- Ti8PbO9 (space group R3m), far pair: r²SCAN+SOC average DOS within approximately ±0.4 eV of the Fermi level 0.323 states/eV per atom
- HfTi5C2N4 (space group Pmm2), Zr substituting for Ti (site 5 of 5), 1 in 20: HSE06 average DOS within approximately ±0.4 eV of the Fermi level 0.271 states/eV per atom
- 1T-NbTe2 (space group P-3m1), Bi substituting for Nb, 11.1% Bi: rMS-RPBEl (remark: doubtful: the cells may differ in a second way, such as a distortion that only some of them made, so their differences needn't come from the stated change) average DOS within approximately ±0.4 eV of the Fermi level 0.497 states/eV per atom
- Mg3Rh4V (space group P4/mmm), neutral vanadium vacancy (Vac(V)), 32-atom supercell: N12 average DOS within approximately ±0.4 eV of the Fermi level 0.649 states/eV per atom, total spin moment m_s of the cell 0.000 μB, highest spin magnetic moment among all atomic sites 0.000 μB
- Mo4C3Si (space group Pmm2): vdW-DF3-opt1 average DOS within approximately ±0.4 eV of the Fermi level 0.372 states/eV per atom
- Ba2SrFeO6 (space group I4/m): HSE06 average DOS within approximately ±0.4 eV of the Fermi level 0.167 states/eV per atom, spin polarisation of the electronic states near the Fermi level -73.07 %, highest spin magnetic moment among all atomic sites 2.656 μB
- CMo2 (space group P-31m), substitutional Hf on the Mo site (HfMo), site fraction 1/18: PBEsol average DOS within approximately ±0.4 eV of the Fermi level 0.609 states/eV per atom
- Co4InSe8 (space group F-43m), neutral Co vacancy (VCo), 26-atom supercell: rMS-RPBEl average DOS within approximately ±0.4 eV of the Fermi level 0.544 states/eV per atom
- C4HfNbTa2 (space group Pmm2), substitutional Sn on the Ta site (SnTa) (site 2 of 2), site fraction 1/8: r2SCAN average DOS within approximately ±0.4 eV of the Fermi level 0.282 states/eV per atom
- B7PTa4 (space group P6/mmm), well-separated dopants: PBEsol average DOS within approximately ±0.4 eV of the Fermi level 0.346 states/eV per atom
- AuCu4Sn (space group F-43m), neutral Sn vacancy (VSn), 24-atom supercell: optB88-vdW average DOS within approximately ±0.4 eV of the Fermi level 0.354 states/eV per atom
- B2Mn (space group P6/mmm), substitutional Br on the B site (BrB), site fraction 1/16: MGGAC average DOS within approximately ±0.4 eV of the Fermi level 0.268 states/eV per atom, spin polarisation of the electronic states near the Fermi level -1.20 %, total spin moment m_s of the cell 0.284 μB, highest spin magnetic moment among all atomic sites 3.557 μB
- La3Pt3InGaSn (space group Pm): r²SCAN+SOC average DOS within approximately ±0.4 eV of the Fermi level 0.530 states/eV per atom, enthalpy of mixing ΔH_mix from the Amm2 end members La3Pt3InSn2 and La3Pt3InGa2 1.130 meV per atom
- Cr3Ti2W (space group P4/mmm): vdW-DF-cx average DOS within approximately ±0.4 eV of the Fermi level 1.271 states/eV per atom, spin polarisation of the electronic states near the Fermi level -18.33 %, highest spin magnetic moment among all atomic sites 1.501 μB
- PtSe4Sn (space group P-3m1): SCAN+rVV10 average DOS within approximately ±0.4 eV of the Fermi level 0.159 states/eV per atom
- Si5C (space group P2/m), neutral Si vacancy (site 1 of 5), 24-atom cell: TM average DOS within approximately ±0.4 eV of the Fermi level 0.156 states/eV per atom
- Si4Zr5 (space group P6_3/mcm), substitutional Ge on the Si site (GeSi) (13-fold site), site fraction 1/16: GAM average DOS within approximately ±0.4 eV of the Fermi level 0.517 states/eV per atom
- YRu6P4 (space group P-6m2): MS-PBEl (remark: doubtful: the average over energy may be far from the value at the Fermi level itself, and can even change the other way) average DOS within approximately ±0.4 eV of the Fermi level 0.430 states/eV per atom
- Pt9Cu2In (space group P4/mmm): PBEsol average DOS within approximately ±0.4 eV of the Fermi level 0.831 states/eV per atom
- AuIrTi (space group C2/m), substitutional Ag on the Ir site (AgIr), site fraction 1/12: r²SCAN+rVV10 average DOS within approximately ±0.4 eV of the Fermi level 0.511 states/eV per atom
- ordered Ba0.5Sr0.5Al2 (space group F-43m), neutral Sr on the Ba site (SrBa), 24-atom supercell: vdW-DF2 average DOS within approximately ±0.4 eV of the Fermi level 0.541 states/eV per atom
- FeLiO6Pb2 (space group R3), neutral O vacancy (VO) (next to 1 Fe), 40-atom supercell: MS0 average DOS within approximately ±0.4 eV of the Fermi level 0.154 states/eV per atom, spin polarisation of the electronic states near the Fermi level -33.06 %, total spin moment m_s of the cell 8.05 μB, highest spin magnetic moment among all atomic sites 2.939 μB
- CrPPdPt4 (space group P4/mmm): r2SCAN average DOS within approximately ±0.4 eV of the Fermi level 0.649 states/eV per atom, spin polarisation of the electronic states near the Fermi level 68.80 %, highest spin magnetic moment among all atomic sites 3.441 μB
- InNb3 (space group Pm-3n): rev-vdW-DF2 average DOS within approximately ±0.4 eV of the Fermi level 1.318 states/eV per atom